r2SCAN meta-GGA gives Ge (space group P6_3/mmc) (hexagonal-diamond structure, in tension along [0001], other stresses relaxed) a tensile modulus at low strain of 173 GPa. r2SCAN meta-GGA gives Ti2AlC (space group P63/mmc) (MAX-phase structure, in tension along [0001], other stresses relaxed) a tensile modulus at low strain of 274 GPa.